| formula | symmetry | case | method | remark | result | experimental value |
|---|---|---|---|---|---|---|
| ScTeSe | Cmcm | (010) surface, 7.2 Å film | r2SCAN+rVV10 | - | electronic density of states near the Fermi level (within about 0.2 eV) 1.587 states/eV per atom | - |
| Hf$_{3}$Zn$_{2}$ | P4/mmm | (101) surface, t$_{film}$ = 9.5 Å | optPBE-vdW | - | electronic density of states near the Fermi level (within about 0.2 eV) 0.907 states/eV per atom | - |
| AgS$_{2}$Y | P3m1 | - | SCAN+rVV10 | - | average volume per atom 22.9 Å³ per atom | - |
| ordered In$_{0.6}$Al$_{0.4}$P$_{0.4}$As$_{0.6}$ | Imm2 | (100) surface, t$_{film}$ = 8.2 Å | HISS | - | calculated E$_{g}$ (direct) 2.308 eV | - |
| AcOCl | P4/nmm | (100) surface, 4.2 Å film | optPBE-vdW | - | ionization potential (IP) 6.75 eV | - |
| delafossite AgInO2 | R-3m | - | r2SCANh | - | calculated VBM–CBM gap 1.50 eV | band gap 1.92 eV (α, delafossite) |
| ScNi6P4 | P-6m2 | neutral P vacancy (6-fold site), 33-atom cell | mTASK | - | electronic density of states near the Fermi level (within about 0.4 eV) 0.467 states/eV per atom | - |
| O$_{4}$PdPtRb$_{2}$ | Amm2 | (010) surface, t$_{film}$ = 7.3 Å | HSE | - | electronic density of states near the Fermi level (within about 0.2 eV) 0.486 states/eV per atom | - |
| monoclinic As$_{2}$Zn | - | (001) surface, t$_{film}$ = 7.8 Å | optB88-vdW | - | ionization potential (IP) 4.81 eV | - |
| Cd5SSeTe3 | Cm | - | PET-OMat-S (machine-learned potential) | - | average volume per atom 32.7 Å³ per atom | - |
| Mo$_{2}$Nb$_{3}$Si$_{4}$V | Amm2 | - | r2SCAN-L | doubtful: it includes the strain energy of another functional's geometry | mixing energy relative to Nb$_{2}$MoSi$_{2}$ and V$_{2}$MoSi$_{2}$ in the P4/mbm structure 12.82 meV/atom | - |
| TcCl3 | R-3m | Ru substituting for Tc, 1 in 6 | PBEsol+DMFT | - | highest long-lived on-site d-electron moment in the paramagnetic (PM) phase 0.539 Bohr magnetons; largest instantaneous d-shell magnetic moment 1.820 Bohr magnetons | - |